Formula & Space group & System & Method & Substitution energy [eV] \\
\hline
Ni2Ge & P63/mmc, No. 194 & As_Ni (11-fold site), substitution level 1/24 & PET-OMat-S (machine-learned potential) & 2.43 \\
Cd4Zn4SSe7 & Pm, No. 6 & Tl_Cd (site 4 of 4), substitution level 1/8 & r²SCAN+D4 & 1.63 \\
CaTaAs2 & R-3m, No. 166 & La_Ca, substitution level 1/7 & r2SCAN meta-GGA & -0.45 \\
Zr2BiAs & P63/mmc & In substituting for Bi, 1 in 8 & SevenNet-l3i5 (machine-learned potential) & 1.02 \\